Simulation summary

[AMSET (on r2SCAN's bands)] β-sodium vanadium trioxide: electron mobility (μe) in the PD = 0.8 cm2/V·s, hole mobility in the photodiode = 0.5 cm2/V·s
[AMSET (on r2SCAN's bands)] trigonal ordered AgIn0.5Ga0.5O2 (space group P-3m1), wavelength: 355, thickness: 2000, diameter: 80, bias: 5, gap: HSE06, bands: semilocal, hole mobility: 23 (remark: with an input set by hand): electron mobility (μe) in the PD = 212.7 cm2/V·s